compound	symmetry	case	functional	remark	result	measured
RuNb2Ti2	R-3m	-	MACE-MPA-0 (machine-learned potential)	-	formation energy from the elements -0.19 eV/atom	-
ZnAuRhZr	I-4m2	-	DFT (r2SCAN)	doubtful: two programs disagree under PBEsol	polarization-averaged intraband plasma energy 1.949 eV; ħω_p,c 1.865 eV; c-axis resistivity–mean free path product 53.50 10⁻¹⁶ Ω m²	-
ScYF6	Fm-3m	-	mBEEF	doubtful	directionally averaged hole effective mass (harmonic mean) 4.209 m_e	-
β-MnNi	-	+4.5% uniaxial strain along [111]	AM05	-	theoretical energy gap 0.00 eV	unstrained MnNi (L1_0, P4/mmm): band gap = 0 eV (a metal, no gap)
Al3Zn2Y	P6/mmm	-	hybrid DFT (HSE06)	-	electronic DOS in a window of about ±0.2 eV centered on the Fermi energy 0.337 states/eV per atom	-
ZnNiV2Ti2	I-4m2	-	r²SCAN+rVV10	-	electronic DOS in a window of about ±0.4 eV centered on the Fermi energy 1.047 states/eV per atom	-
Ti4N3O	Cmmm	-	TM	-	electronic DOS in a window of about ±0.2 eV centered on the Fermi energy 0.398 states/eV per atom	-
ordered Hf0.5Zr0.5STe	P-3m1	-	rVV10	without LO-TO splitting	top zone-centre optical mode 296 1/cm	-
Ti2WAl	P4/mmm	-	PET-OMat-S (machine-learned potential)	-	C44 79.35 GPa; Poisson's ratio from the Hill-averaged bulk and shear moduli 0.283; longitudinal sound speed in the polycrystalline material 5.464 km s⁻¹; shear sound speed (polycrystalline) 3.004 km s⁻¹; elastic Debye temperature θD 393.3 K	-
HgZnSeTe	P3m1	-	hybrid DFT (HSE06)	-	cell volume per atom 29.1 Å^3/atom	-
W2IrCo	I4/mmm	-	MACE-MPA-0 (machine-learned potential)	-	incompressibility 319 GPa	-
Cs2La2SSe3	P3m1	+1.5% biaxial strain in the (0001) plane	HSE12	-	theoretical minimum direct band gap 3.711 eV	-